ordered Mo0.75W0.25S2 [Imm2]
functional: PET-OMat-S+D3(BJ) (machine-learned potential)
bulk modulus: 60 GPa

TaSiC2 [P63mc]
functional: PBEsol
remark: doubtful: it includes the strain energy of another functional's geometry
formation energy: 0.11 eV per atom

Ti2CoNiGe2 [Pmn2_1], (001) plane strained biaxially by +2.4%
functional: PBE
longest distance from Co to its first shell of neighbours: 2.429 Å
strain normal to the (001) plane: -2.001 %

MoB2 [P6_3/mmc]
functional: PET-OMAD-S (machine-learned potential)
lowest optical phonon at the zone centre (negative if imaginary): 179.8 cm⁻¹

WSe2, sheet
functional: HSE06@PBE
theoretical band gap: 2.06 eV

InGa2Al3Sb6 [P31m]
functional: PBE
theoretical smallest direct gap: 0.246 eV

corundum-type Mg4Ta2O9, (11-20) plane strained biaxially by +1.5%
functional: r2SCAN
theoretical smallest direct gap: 4.789 eV

BaPO3 [P2_1/c]
functional: PBE
remark: doubtful
mean electron effective mass: 1.57 electron masses

NbWSe2Te2 [P3m1], -1% biaxial strain in the (0001) plane
functional: PBE+D3(BJ)
strain normal to the (0001) plane: 0.463 %

ordered Hg0.5Cd0.5Se [P3m1]
functional: HSE06
theoretical band gap: 0.51 eV

Cd5S4Te [R3m]
functional: PBEsol
volume: 26.6 Å³ per atom

fluorite-type CoSi2 [Fm-3m], (001) plane strained biaxially by +0.8%
functional: r2SCAN
lowest optical phonon at the zone centre (negative if imaginary): 329.2 cm⁻¹